double perovskite Ba2LuO6Ru / r2SCAN and HSE06 / static dielectric constant κ 25.0
orthorhombic ClInO in No. 59 / r2SCAN and r2SCAN+rVV10 / static dielectric constant κ 7.2
orthorhombic AgBiCa2S4 in No. 42 / r²SCAN / static dielectric constant κ 45.6
YBO2Te in Cmc21 / r²SCAN / static dielectric constant κ 10.0
monoclinic Mn5NiO12 in No. 12 / r2SCAN+U+rVV10 and HSE06 / static dielectric constant κ 13.8
rhombohedral Ag3BO3 in No. 167 / r²SCAN / static dielectric constant κ 10.7
Mg2NiO3 in C2/m / r2SCAN+U and HSE06 / static dielectric constant κ 10.0
cubic ordered Sr0.25Ca0.75O in No. 221 / r²SCAN / static dielectric constant κ 18.2
orthorhombic Mn2O8WZr in No. 65 / r2SCAN+U and HSE06 / static dielectric constant κ 28.7
rhombohedral MgMnN2 in No. 166 / r2SCAN and HSE06 / static dielectric constant κ 23.5
trigonal BaCo2O8P2 in No. 147 / r2SCAN+U and HSE06 / static dielectric constant κ 8.8
orthorhombic SbZn / r²SCAN / static dielectric constant κ 26.9